We ran r2SCAN meta-GGA on Ta_i⁰ in tantalum niobium carbide (Ta2Nb2C3) [R3m] (28-site supercell, all Δμ = 0 relative to the elemental phases) (remark: doubtful: it includes the strain energy of another functional's geometry) and found that its formation energy E_f is 9.4 eV.
We ran DFT-LDA on V_S⁰ (next to 2 Sn) in ordered Sn0.5Si0.5S2 [P-4m2] (24-site supercell, all Δμ = 0 relative to the elemental phases) and found that its formation energy E_f is 1.0 eV.